DFT results

ordered Sb2S0.5Te2.5 in #6 by PET-OMat-S+D3(BJ) (machine-learned potential) -> formation energy per atom -0.15 eV/atom
zirconium mononitride (ZrN) in #187 by GGA-PBE -> formation energy per atom -1.37 eV/atom [experiment: ZrN (Fm-3m): formation enthalpy = -365.3 kJ/mol (298.15 K)]
PbCrSi in C2 by GGA-PBEsol -> formation energy per atom 0.32 eV/atom
ordered MgS0.6Se0.4 in #160 by PET-MAD-S 1.6 (machine-learned potential) -> formation energy per atom -1.59 eV/atom
Ru2Co2NiSi10 in #8 by GGA-PBEsol -> formation energy per atom -0.46 eV/atom
Ge2VSbSe5 in P3m1 by DFT-LDA (remark: doubtful: it includes the strain energy of another functional's geometry) -> formation energy per atom -0.29 eV/atom
Pb6MgSe7 in R-3m by BLYP (remark: doubtful: it includes the strain energy of another functional's geometry) -> formation energy per atom -0.68 eV/atom
barium hafnium sulfide (BaHfS3) in #156 by r²SCAN (remark: doubtful: it includes the strain energy of another functional's geometry) -> formation energy per atom -1.82 eV/atom
PbSi3Ge4 in #8 by PET-MAD-S 1.6 (machine-learned potential) -> formation energy per atom 0.15 eV/atom
LiNbO3-type ZnGeO3 in R3c by GGA-PBEsol -> formation energy per atom -1.52 eV/atom
silicon pyrophosphate (SiP2O7) in #176, P63/m symmetry prior to optimization by MACE-MPA-0+D3(BJ) (machine-learned potential) -> formation energy per atom -2.52 eV/atom
Y2CoAl8 in #123 by r²SCAN+rVV10 -> formation energy per atom -0.46 eV/atom
Ge2MnTe4, nanosheet by PET-OMat-S (machine-learned potential) (remark: doubtful: it includes the strain energy of another functional's geometry) -> formation energy per atom -0.14 eV/atom
Sr2PtSeO6 in C2/m by GGA-PBE (remark: doubtful: it includes the strain energy of another functional's geometry) -> formation energy per atom -1.51 eV/atom
Cr2TaNbO8 in #44 by GGA-PBE (remark: doubtful: it includes the strain energy of another functional's geometry) -> formation energy per atom -2.48 eV/atom
ordered Sn0.5Ge0.5 in #194 by GGA-PBEsol -> formation energy per atom 0.14 eV/atom